## HfZrO4 (space group Pc), Co on Hf's site, polar orthorhombic phase, Hf and Zr in alternate (001) planes, charge 0, spin 5/2, about C1 symmetry, nucleus: O with 1 Co at 2.09 Å, 1 Hf at 2.10 Å and 2 Zr at 2.12 to 2.23 Å, 2.09 Å from the atom with the most spin
DD-PBE0 on HSE06 geometries results
remark: a lower, rearranged state exists
¹⁷O Fermi contact term: -9.78 MHz
anisotropic ¹⁷O hyperfine coupling constant b (A∥ = a + 2b): -4.11 MHz
quadrupolar coupling constant χ of oxygen-17: -1.05 MHz
N↑ − N↓ in the atom's Voronoi cell: 0.105 electrons

## monoclinic ZrO2 (space group P21/c), Cl on O's site next to interstitial H, charge +1, spin 1/2, on the O site with 3 Zr at a mean 2.09 Å, about C1 symmetry, nucleus: O with 4 Zr at 2.15 to 2.25 Å, 2.17 Å from the atom with the most spin
hybrid DFT (HSE06) results
remark: this charge is never the stable one
¹⁷O Fermi contact term: 0.29 MHz
anisotropic ¹⁷O hyperfine coupling constant b (A∥ = a + 2b): -3.14 MHz
quadrupolar coupling constant χ of oxygen-17: -1.10 MHz
EFG asymmetry parameter η: 0.48
N↑ − N↓ in the atom's Voronoi cell: 0.038 electrons
site-projected net spin of p character (PAW sphere): 0.004 electrons